DFT results

compound; system; method; remark; X-ray absorption cross-section σ at O K-edge peak 1 of 5 [Mb]; oxygen K-edge photoabsorption cross section at peak 2 of 5 [Mb]; absolute height of the 3rd of 5 oxygen K-edge absorption peaks [Mb]; O K-edge absorption cross section at the 4th of 5 peaks [Mb]; O K-edge absorption cross section at the 5th of 5 peaks [Mb]
amorphous oxide with a metal composition of In:Ga:Zn = 1:4:1; O atom (neighbours Ga at 1.84 Å (which has 4 O), Ga at 1.87 Å (4 O), Ga at 2.13 Å (6 O)), no defects, quench #8, broadening = 1 eV, energy calibrated to expt. ZnO peak; r2SCAN with half a core hole; "not checked against measurements; a learned potential made the glass"; 1.16; 0.96; 0.82; 0.92; 0.46